Within DLPNO-CCSD(T)/CBS//B3LYP-D4 plus ωB97M-V/SMD solvation with no outer waters and a literature proton hydration energy, the acid ionization [Si(C2O4)2(H2O)2](aq) ⇌ H⁺(aq) + [Si(C2O4)2(OH)(H2O)]⁻(aq) (ligand, in any protonation state: oxalate) (remark: the same calculation in ωB97M-V/SMD missed its lab check; the method's mean absolute error on like measurements is 4.4 log units) is found to have a negative base-10 logarithm of the acid dissociation constant at 25 °C of -8.0.

Within ωB97M-V/C-PCM//B3LYP-D4 with no outer waters and a literature proton hydration energy, the solution-phase equilibrium [MoO(OH)2(H2O)3]⁺ ⇄ [MoO(OH)3(H2O)] + H⁺ + H2O (solvent: water) (remark: the same calculation in ωB97M-V/SMD missed its lab check) is found to have a negative base-10 logarithm of the acid dissociation constant at 25 °C of -5.8.

the ionization of aqueous H2CO3 to HCO3⁻ and H⁺ (ligand, in any protonation state: carbonate) was studied in r2SCAN-D4/SMD//B3LYP-D4 with 12 explicit outer waters (remark: the method's mean absolute error on like measurements is 2.0 log units), where its negative base-10 logarithm of the acid dissociation constant at 25 °C equals 2.9.

Within ωB97M-V/SMD//B3LYP-D4 with 12 explicit outer waters, the aqueous equilibrium [TaF(OH)5]⁻ ⇌ [TaOF(OH)4]²⁻ + H⁺ (remark: this method missed its lab check; the method's mean absolute error on like measurements is 1.6 log units) is found to have a negative base-10 logarithm of the acid dissociation constant at 25 °C of 6.2 and a standard reaction Gibbs energy at 25 °C of 35.3 kJ mol⁻¹.

the aqueous equilibrium [In(C2H3O2)(H2O)5]²⁺ ⇌ [In(C2H3O2)(OH)(H2O)4]⁺ + H⁺ (ligand, in any protonation state: acetate) was studied in PBE0-D3(BJ)/SMD//B3LYP-D4 with no outer waters and a literature proton hydration energy (remark: the same calculation in ωB97M-V/SMD missed its lab check; the method's mean absolute error on like measurements is 4.1 log units), where its negative base-10 logarithm of the acid dissociation constant at 25 °C equals 2.6.

Within ωB97M-V/C-PCM//B3LYP-D4 with no outer waters and a literature proton hydration energy, the aqueous equilibrium [Ru(NH3)5(H2O)]³⁺ ⇌ [Ru(NH3)5(OH)]²⁺ + H⁺ (remark: the same calculation in ωB97M-V/SMD missed its lab check) is found to have a negative base-10 logarithm of the acid dissociation constant at 25 °C of -4.3.

the aqueous equilibrium [AlCl2(H2O)4]⁺ ⇌ [AlCl2(OH)(H2O)3] + H⁺ was studied in PBE0-D3(BJ)/SMD//B3LYP-D4 with 12 explicit outer waters (remark: the same calculation in ωB97M-V/SMD missed its lab check; the method's mean absolute error on like measurements is 2.2 log units; a structure keeps a stray imaginary mode), where its negative base-10 logarithm of the acid dissociation constant at 25 °C equals 5.7.

the aqueous equilibrium [Co(NH3)(H2O)5]³⁺ ⇌ [Co(NH3)(OH)(H2O)4]²⁺ + H⁺ was studied in ωB97M-V/C-PCM//B3LYP-D4 with no outer waters and a literature proton hydration energy (remark: the same calculation in ωB97M-V/SMD missed its lab check), where its negative base-10 logarithm of the acid dissociation constant at 25 °C equals -13.3.